First-principles data

amorphous InGaZnO4 of low density (5.24 g/cm³), In atom (neighbours O at 2.00, 2.03, 2.15 and 2.20 Å; nearest metal Zn at 3.11 Å; 2.33 Å from the defect) at an O vacancy (charge +2; the missing O was bonded to 1 In, 1 Ga and 1 Zn; nearest metals In at 2.3 Å, Zn at 2.4 Å, Ga at 2.8 Å, In at 3.1 Å and Ga at 3.4 Å)
functional: r²SCAN ΔSCF
remark: not checked against measurements; a learned potential made the glass; without the cell's charged background, about 0.2 eV higher per unit of positive charge
In 3d BE shift vs. mean In BE of the defect-free film: 1.18 eV